1. Pd interstitial in a-Si₃N₄, charge -1, Fermi level at the gap centre, ⟨lowest-energy site⟩ averaged over the simulation cells: DD-PBE0 on r2SCAN geometries (remark: not checked against measurements; a learned potential made the glass; the guest binds to a flaw of the glass in some cells; charge or spin leaves the guest in some cells; the glass settled further in some cells) solution energy (against a free Pd atom) -1.31 eV
2. c-Si, As–As defect pair (AsSi–AsSi), total magnetization (μB): 1 for q = +1, 0 for q = 0: r2SCAN meta-GGA (remark: it has rearranged away from the named sites; the pair isn't bound at some charges; such energies were too low in their lab check) vertical emission energy if radiative (electron capture at charge +1) 0.11 eV, vertical photoionization energy (hole release from charge +1) 0.67 eV
3. gas-phase proton-transfer reaction TaCl₄F + HF → TaCl₃F₂ + HCl: ωB97X-D3(BJ) Ta-Cl distance (reacting bond in the first reactant) 2.27 Å, Ta-Cl Mayer bond order (reacting bond in the first reactant) 1.21, Hirshfeld charge on the Ta in the first reactant 0.67 e, H-F distance (reacting bond in the second reactant) 0.93 Å, H-F Mayer bond order (reacting bond in the second reactant) 0.97
4. bare W(110) surface, C atom (in C2H5N; bonded to 3 H and N) of the adsorbed product of the step NMe2* → MeN=CH2* + H* (earlier: NMe2 is adsorbed alone), at a coverage of 0.88/nm²: r2SCAN+rVV10 (remark: the product may have lower forms) bond length C-H 1.09 Å, bond length C-N 1.47 Å, height above the adsorbate-free surface's top heavy atom 3.0 Å
5. adsorbed 2-propanol on a bare Al(111) surface, adsorbed as the whole molecule, 0.91 per square nanometre: r2SCAN+rVV10 (remark: this method missed its lab check) adsorption energy (negative if bound) -0.69 eV
6. the reaction Ru(cymene)(chd)* + O* → Ru(cyclo[CH2CHCHCHCHCH])(cymene)* + OH* on Ru(0001), chd: 1,3-cyclohexadiene, cymene: p-cymene: harmonic transition-state theory on RPBE//rev-vdW-DF2 (remark: an adsorbate's ring lies on the surface, and has nearly left its metal) log10 of the backward rate constant in s⁻¹ (300 °C, per site at unit coverages) -2.3
7. one Br atom on free-standing graphene with a divacancy whose 4 rim atoms each carry one H, at its landing site: RPBE-D3(0) on r2SCAN+rVV10 geometries net spin moment 0.99 μB
8. the reaction Si2Cl6* → SiCl2SiCl3* + Cl* on Si-terminated tetragonal MoSi2(112) precovered with 19.4 Mo per nm², 1.24 nm² cell: r2SCAN+rVV10//rev-vdW-DF2 (remark: the same calculation in rev-vdW-DF2 missed its lab check on clean surfaces' barriers; no saddle, as the path falls straight to the products; a reactant or product has no intact minimum; further bonds break past the saddle) energy of the proposed path's top relative to the gas-phase reactant -1.97 eV
9. α-Al₂O₃, Cu–Zn defect pair (Cuᵢ–Zn_Al), charge +1, spin 1/2, about C1 symmetry, nucleus: Cu with 6 O at 1.95 to 2.09 Å, 1 Zn at 2.18 Å and 1 Al at 2.28 Å, part of the defect and with the most spin: HSE06 hybrid DFT (remark: transition-metal guests' couplings missed their lab check; the orbital term is left out, and may be large) axial ⁶³Cu hyperfine coupling b (A∥ = a + 2b) -277 MHz
10. Pca2₁ HfO₂ with 6.25% Li on cation sites, compensated by vacancies on 4.69% of O sites, no applied stress, one SQS realization with cell contents Hf₃₀Li₂O₆₁: DFT-LDA (remark: not checked against measurements) mean optical permittivity 4.95
11. Hf(cyclo[C(CH2)CHCHCHCH])(CH3O)(MeCp)(CH3) adsorbed on Si-terminated HfSi(210) (axes b < c < a): optB88-vdW//rev-vdW-DF2 (remark: the same calculation in rev-vdW-DF2 missed its lab check; an adsorbate's ring lies on the surface, and has nearly left its metal) formation energy (against Hf(s), CH4(g), H2O(g) and H2(g)) 9.31 eV
12. amorphous multicomponent oxide with In, Ga and Zn cations in a mole ratio of 3:2:1, O atom (bonded to 4 In; 3.86 Å from the defect) at interstitial H (charge -1; as H on metal; nearest metals In at 1.8 Å, Ga at 1.9 Å, Ga at 2.3 Å, In at 2.6 Å and Ga at 3.7 Å): r2SCAN meta-GGA (remark: not checked against measurements; a learned potential made the glass; usually not the lowest form at this charge; includes a lasting rearrangement of the glass; without the cell's charged background, about 0.2 eV higher per unit of positive charge; with the core hole its sign may differ) initial-state O 1s binding-energy shift (relative to its element's mean in the defect-free film) 0.04 eV, initial-state O 1s binding-energy shift (relative to the same atom without the defect) -0.03 eV